Simulation summary

r2SCAN+rVV10 run on bare Cu(111) surface, reaction Hf(NMe2)4 → C8H23HfN4* + H* (by C-H scission; Hf(NMe2)4 = tetrakis(dimethylamido)hafnium) at a full inhibitor layer of pivalic acid (bound by tBuCOOH → C5H9O2* + ½ H2; 3.4 per nm²), less one molecule per cell,, 1.48 nm² cell (remark: the inhibitors move aside, over an unknown barrier) finished: transition-state Bader charge of the reacting Cu atom = 0.09 e, transition-state Bader charge of the reacting C atom = 0.55 e, transition-state Bader charge of the reacting H atom = -0.23 e